DFT results

Task: estimate the r²SCAN result for CaIn2C2 [P-3m1].
Answer: bulk modulus 99 GPa

Q: What does r²SCAN give for the (100) surface of Cr2(PO4)(P2O7) [C2/c]?
A: The surface energy is 0.36 J/m2.